{"compound": "Pb3HgVP4", "space_group": "P-43m, No. 215", "system": "at 8 GPa", "method": "MACE-MPA-0 (machine-learned potential)", "average volume per atom [A^3/atom]": 24.1}